According to PET-OMat-S+D3(BJ) (machine-learned potential), ordered Ge0.25Si0.75O2 in Immm has a volume of 8.3 Å³ per atom.